DFT results

compound & space group & case & theory & remark & result \\
\hline
RbNaCdO2 & C2/c & - & DFT-HSE06 & - & computed minimum direct band gap 2.556 eV \\
CoRu3Ni3 & Imm2 & - & DFT-HSE06 & doubtful: the cell isn't fully relaxed & average DOS within approximately ±0.4 eV of the Fermi level 0.482 states/eV per atom; spin polarisation of the electronic states near the Fermi level -27.31 %; maximum local spin moment 2.142 Bohr magnetons \\
tetragonal Cr1 Hf2 N4 Ti1(100) slab & I-4m2, tetragonal & 6.6 Å film & DFT-PBEsol & doubtful & spin polarisation of the electronic states near the Fermi level 25.57 % \\
CdSnAsSb & Cc & (010) surface, 17.9 Å film & r2SCAN+D3(BJ)-ATM & - & VBM depth below vacuum 4.94 eV \\